Computed values

amorphous SiO2/largely crystalline HfO2 with an oxide layer of 75% V and 25% W was studied in r²SCAN with HSE06's opening (remark: a learned potential made the glass), where its calculated slab band gap equals 2.960 eV.
Within r²SCAN with HSE06's opening, a-SiO<sub>2</sub>/largely crystalline HfO<sub>2</sub> with a layer of (Eu,Pr)O<sub>x</sub>, Eu:Pr = 75:25 (remark: a learned potential made the glass; 4f levels left out) is found to have a calculated slab band gap of 5.051 eV.
Within r²SCAN with HSE06's opening, a-SiO<sub>2</sub>/largely crystalline HfO<sub>2</sub> with a layer of (Ge,Pm)O<sub>x</sub>, Ge:Pm = 75:25 (remark: a learned potential made the glass; 4f levels left out) is found to have a calculated slab band gap of 4.765 eV.
Within r²SCAN with HSE06's opening, a-SiO<sub>2</sub>/largely crystalline HfO<sub>2</sub> with a layer of (Ti,Te)O<sub>x</sub>, Ti:Te = 75:25 (remark: a learned potential made the glass) is found to have a calculated slab band gap of 4.099 eV.
an a-SiO<sub>2</sub>/mostly crystalline HfO<sub>2</sub> interface with a 50/50 Pa/Ti mixed-oxide layer at 3.6×10¹⁴ cations per cm² was studied in r²SCAN with HSE06's opening (remark: a learned potential made the glass; this method failed its lab check), where its calculated slab band gap equals 4.368 eV.
Within r²SCAN with HSE06's opening, amorphous SiO<sub>2</sub>/largely crystalline HfO<sub>2</sub> with an oxide layer of Pm (dose 3.6×10¹⁴ cations/cm²) (remark: a learned potential made the glass; this method failed its lab check; 4f levels left out) is found to have a calculated slab band gap of 4.997 eV.
a-SiO<sub>2</sub>/largely crystalline HfO<sub>2</sub> with a layer of (Nb,Sn)O<sub>x</sub>, Nb:Sn = 50:50 was studied in r²SCAN with HSE06's opening (remark: a learned potential made the glass), where its calculated slab band gap equals 3.865 eV.
Within r²SCAN with HSE06's opening, a-SiO<sub>2</sub>/largely crystalline HfO<sub>2</sub> with a layer of (Ga,Tl)O<sub>x</sub>, Ga:Tl = 75:25 (remark: a learned potential made the glass) is found to have a calculated slab band gap of 4.780 eV.
a-SiO<sub>2</sub>/largely crystalline HfO<sub>2</sub> with a layer of (Ge,Mg)O<sub>x</sub>, Ge:Mg = 75:25 was studied in r²SCAN with HSE06's opening (remark: a learned potential made the glass), where its calculated slab band gap equals 4.665 eV.
Within r²SCAN with HSE06's opening, a-SiO<sub>2</sub>/largely crystalline HfO<sub>2</sub> with a layer of (Ce,Zr)O<sub>x</sub>, Ce:Zr = 50:50 (remark: a learned potential made the glass) is found to have a calculated slab band gap of 2.745 eV.
Within r²SCAN with HSE06's opening, amorphous SiO2/largely crystalline HfO2 with an oxide layer of 75% Ca and 25% Mg (remark: a learned potential made the glass) is found to have a calculated slab band gap of 4.939 eV.
Within r²SCAN with HSE06's opening, amorphous SiO2/largely crystalline HfO2 with an oxide layer of 75% Lu and 25% Sr (remark: a learned potential made the glass) is found to have a calculated slab band gap of 4.897 eV.
Within r²SCAN with HSE06's opening, a-SiO<sub>2</sub>/largely crystalline HfO<sub>2</sub> with a layer of (Ge,Sr)O<sub>x</sub>, Ge:Sr = 50:50 (remark: a learned potential made the glass) is found to have a calculated slab band gap of 4.756 eV.
Within r²SCAN with HSE06's opening, amorphous SiO2/largely crystalline HfO2 with an oxide layer of 50% Dy and 50% Sm (remark: a learned potential made the glass; 4f levels left out) is found to have a calculated slab band gap of 4.943 eV.
Within r²SCAN with HSE06's opening, a-SiO<sub>2</sub>/largely crystalline HfO<sub>2</sub> with a layer of (Li,Mo)O<sub>x</sub>, Li:Mo = 75:25 (remark: a learned potential made the glass) is found to have a calculated slab band gap of 3.450 eV.
amorphous SiO2/largely crystalline HfO2 with an oxide layer of 75% Be and 25% Mg was studied in r²SCAN with HSE06's opening (remark: a learned potential made the glass), where its calculated slab band gap equals 4.920 eV.
a-SiO<sub>2</sub>/largely crystalline HfO<sub>2</sub> with a layer of (La,Lu)O<sub>x</sub>, La:Lu = 75:25 was studied in r²SCAN with HSE06's opening (remark: a learned potential made the glass), where its calculated slab band gap equals 5.000 eV.
Within r²SCAN with HSE06's opening, a-SiO<sub>2</sub>/largely crystalline HfO<sub>2</sub> with a layer of (Ge,Ce)O<sub>x</sub>, Ge:Ce = 75:25 (remark: a learned potential made the glass) is found to have a calculated slab band gap of 2.696 eV.
a-SiO<sub>2</sub>/largely crystalline HfO<sub>2</sub> with a layer of (Al,Ag)O<sub>x</sub>, Al:Ag = 75:25 was studied in r²SCAN with HSE06's opening (remark: a learned potential made the glass), where its calculated slab band gap equals 4.322 eV.
a-SiO<sub>2</sub>/largely crystalline HfO<sub>2</sub> with a layer of (Al,Ac)O<sub>x</sub>, Al:Ac = 75:25 was studied in r²SCAN with HSE06's opening (remark: a learned potential made the glass), where its calculated slab band gap equals 4.918 eV.
Within r²SCAN with HSE06's opening, a-SiO<sub>2</sub>/largely crystalline HfO<sub>2</sub> with a layer of (Y,Sc)O<sub>x</sub>, Y:Sc = 75:25 (remark: a learned potential made the glass) is found to have a calculated slab band gap of 4.952 eV.
Within r²SCAN with HSE06's opening, a-SiO<sub>2</sub>/largely crystalline HfO<sub>2</sub> with a layer of (Lu,Yb)O<sub>x</sub>, Lu:Yb = 50:50 (remark: a learned potential made the glass; 4f levels left out) is found to have a calculated slab band gap of 4.957 eV.
Within r²SCAN with HSE06's opening, a-SiO<sub>2</sub>/largely crystalline HfO<sub>2</sub> with a layer of (Tm,In)O<sub>x</sub>, Tm:In = 75:25 (remark: a learned potential made the glass; 4f levels left out) is found to have a calculated slab band gap of 4.568 eV.
a-SiO<sub>2</sub>/largely crystalline HfO<sub>2</sub> with a layer of (Ta,Al)O<sub>x</sub>, Ta:Al = 75:25 was studied in r²SCAN with HSE06's opening (remark: a learned potential made the glass), where its calculated slab band gap equals 4.545 eV.